{"compound": "bromellite (beryllium oxide)", "system": "vanadium atom occupying a beryllium lattice site, in the growth that favours it most, with chemical potentials relative to the elements of -0.08 eV for V and -1.49 eV for Be", "method": "r²SCAN with HSE06 band edges", "remark": "an unsure finite-size correction; not checked against measurements", "formation energy in the +3 charge state with the Fermi level at the valence band maximum [eV]": -5.44, "formation energy in the -3 charge state with the Fermi level at the valence band maximum [eV]": 28.98, "formation energy in the -4 charge state with the Fermi level at the valence band maximum [eV]": 39.22}
{"compound": "zinc oxide (ZnO)", "system": "arsenic atom occupying an oxygen lattice site, in the growth that favours it most, with chemical potentials relative to the elements of -0.22 eV for As and -3.06 eV for O", "method": "r²SCAN with HSE06 band edges", "remark": "not checked against measurements", "formation energy in the +2 charge state with the Fermi level at the valence band maximum [eV]": 0.50, "formation energy in the +1 charge state with the Fermi level at the valence band maximum [eV]": 1.29, "formation energy in the 0 charge state with the Fermi level at the valence band maximum [eV]": 2.70, "formation energy in the -1 charge state with the Fermi level at the valence band maximum [eV]": 4.70, "formation energy (E_F = E_g/2) [eV]": 2.56}
{"compound": "ferroelectric lithium niobate", "system": "zirconium atom occupying a niobium lattice site, in the growth that favours it most, with chemical potentials relative to the elements of -9.04 eV for Zr and -7.72 eV for Nb", "method": "r²SCAN with HSE06 band edges", "remark": "not checked against measurements", "formation energy in the +3 charge state with the Fermi level at the valence band maximum [eV]": -1.11, "formation energy in the +2 charge state with the Fermi level at the valence band maximum [eV]": 0.06, "formation energy in the +1 charge state with the Fermi level at the valence band maximum [eV]": 1.29, "formation energy in the -1 charge state with the Fermi level at the valence band maximum [eV]": 3.26, "formation energy (E_F = E_g/2) [eV]": 0.74}
{"compound": "HfO2", "space_group": "Pca21", "system": "Sn on Hf's site, in the growth that favours it most, with chemical potentials relative to the elements of 0 eV for Sn and -5.74 eV for Hf", "method": "r²SCAN with HSE06 band edges", "remark": "not checked against measurements", "formation energy in the 0 charge state with the Fermi level at the valence band maximum [eV]": 0.52, "formation energy in the -1 charge state with the Fermi level at the valence band maximum [eV]": 5.13, "formation energy in the -2 charge state with the Fermi level at the valence band maximum [eV]": 9.30, "formation energy (E_F = E_g/2) [eV]": 0.52}